Computed values

Task: estimate the DFT-HSE06 result for Cu incorporated on the Mg sublattice in MgO (charge +1, spin 1, about Oh symmetry, nucleus: Mg with 6 O at 2.07 to 2.21 Å, 4.24 Å from the atom with the most spin, mean of 6 alike).
Answer: quadrupole coupling eQVzz/h of ²⁵Mg 4.46 MHz, field-gradient asymmetry η 0.00, net spin on the atom (in its Voronoi cell) 0.006 electrons, net p spin on the atom (in its PAW sphere) 0.001 electrons and net d spin on the atom (in its PAW sphere) 0.001 electrons